r²SCAN gives the neutral antimony vacancy (VSb) (site 5 of 6) in Sb2STe2 in #156 (45-atom cell, μ_i = μ_i(pure element)) (remark: doubtful: it includes the strain energy of another functional's geometry) an E_form of 1.39 eV.

r²SCAN predicts that the neutral hafnium vacancy (VHf) in ordered Hf0.5Zr0.5C in #166 (28-atom cell, μ_i = μ_i(pure element)) has an E_form of 9.78 eV.